Calculated properties

Compound; Space group; Theory; Result
Sr2PdPt3Al4; P-4m2; r²SCAN; "Drude plasma energy ħΩ_p 4.58 eV; root-mean-square Fermi velocity 5.91 ×10⁵ m/s; ρλ 14.5 ×10⁻¹⁶ Ω m²; smallest intraband plasma frequency 3.38 eV; maximum Drude plasma frequency 5.08 eV; ρλ product along the best axis 11.4 ×10⁻¹⁶ Ω m²"
SnVS3; Pnma; r2SCAN+rVV10; E_f -0.8 eV atom⁻¹
SnNp₃K₃S₈; #166; r2SCAN+rVV10; density of states at the Fermi energy 0.32 per eV per atom
ZnCu₂Sc₂; #71; r²SCAN; "imaginary dielectric function ε_2 (interband only) at 0.5 eV 67; imaginary dielectric function ε_2 (interband only) at 0.75 eV 71; imaginary dielectric function ε_2 (interband only) at 1 eV 47; imaginary dielectric function ε_2 (interband only) at 1.25 eV 30; imaginary dielectric function ε_2 (interband only) at 1.5 eV 21; imaginary dielectric function ε_2 (interband only) at 2 eV 12"
Pa₂LiO₅; #15; r²SCAN; "Drude plasma energy ħΩ_p 0.41 eV; root-mean-square Fermi velocity 0.59 ×10⁵ m/s; ρλ 182 ×10⁻¹⁶ Ω m²; smallest intraband plasma frequency 0.25 eV; maximum Drude plasma frequency 0.57 eV; ρλ product along the best axis 103 ×10⁻¹⁶ Ω m²"
InBr₂Cl; #8; r2SCAN+rVV10; E_f -1.2 eV atom⁻¹
SnAuTi₆; #200; r²SCAN; "5p orbital population per Sn atom (occupied states) 3.3; occupied Sn 5p band center relative to the Fermi level -3.19 eV"
C10H10N6; P-1; r2SCAN+rVV10 shifted to the HSE06 gap; "direct absorption edge (α = 1 μm⁻¹) 5.52 eV; theoretical absorption onset relative to the band gap 0.01 eV; direct absorption edge (α = 10 μm⁻¹) 5.57 eV; 589 nm absorption coefficient due to k-conserving transitions 0.00 per μm; theoretical maximum power conversion efficiency of a 0.5 μm thick solar cell from direct absorption 0.0 %"